According to HSE06, Ba3MoO6 [C2/m] has a calculated smallest direct gap of 3.786 eV.
According to QSGW, rutile GeO₂ (+2% strain along the [001] axis, no transverse cell relaxation) has a calculated smallest direct gap of 4.806 eV. In the lab, unstrained GeO2 (rutile, P42/mnm) shows a band gap of 4.68 eV.
According to HSE12s, Pt3TeS2Se3 [Cm] (-3% uniaxial strain along [010]) has a calculated smallest direct gap of 1.058 eV.
At the HSE06 level, tetragonal ordered Ge₀.₇₅Si₀.₂₅ [P4̄m2, #115] (at 2 GPa) shows a calculated smallest direct gap of 1.224 eV.
According to optB86b-vdW, AgBiOSe [P4/nmm] (-3% biaxial strain in the (110) plane) has a calculated smallest direct gap of 0.459 eV.
At the HISS level, tetragonal F₂O₃Sr₂Ti [P4/nmm, #129] shows a calculated smallest direct gap of 5.562 eV.
According to HSE06, MgZn3S2Se2 [R3m] (+1% uniaxial strain along [0001], other dimensions held) has a calculated smallest direct gap of 2.578 eV.
At the HSE06 level, trigonal Cd₃MgSe₆Zn₂ [P3m1, #156] shows a calculated smallest direct gap of 1.856 eV and a hole mass (harmonic mean over directions) of 0.408 m_e.
At the HSE06 level, monoclinic ordered Mg₀.₂₅Zn₀.₂₅Cd₀.₅Te [Cm, #8] (-3% isotropic strain within the (010) plane) shows a calculated smallest direct gap of 1.902 eV.
At the LDA level, cubic IrLiSbSc [F4̄3m, #216] shows a calculated smallest direct gap of 0.837 eV.
At the LDA level, trigonal AlB₂N₃ [P3m1, #156] shows a calculated smallest direct gap of 4.024 eV.
According to r2SCAN+D3(BJ)-ATM, Zn4InGaO7 [P63/mmc] (+3% uniaxial strain along [1-100]) has a calculated smallest direct gap of 1.475 eV.